Calculated properties

ωB97M-V/SMD//B3LYP-D4 run on first transition state in the aqueous cleavage of the Si-Si bond of SiF-Si at a corner of a ten-atom cage cut from silicon and capped with H, as on a (111) face (a cluster model of silicon) by HF2⁻ with NH4⁺, 3 further explicit waters, etchant at 1 mol/L, its parts already together, associative path; at this point: Si-F forms and H transfer finished: Wiberg index of the scissile Si–Si bond to the leaving group = 0.88, net atomic charge of the silicon centre from intrinsic atomic orbitals = 0.69 e, q_IAO(leaving Si) = 0.12 e, Wiberg bond order (WBO) of the forming silicon–fluorine bond = 0.14
ωB97M-V/SMD//B3LYP-D4 run on first intermediate in the aqueous cleavage of the Si-Si bond of SiH(OH)-SiH2 in the ring SiH(OH)(SiH2)4 (a cluster model of amorphous silicon) by OH⁻, 3 further explicit waters, etchant at 1 mol/L, associative path; at this point: adduct finished: Wiberg index of the scissile Si–Si bond to the leaving group = 0.91, net atomic charge of the silicon centre from intrinsic atomic orbitals = 0.84 e, q_IAO(leaving Si) = 0.12 e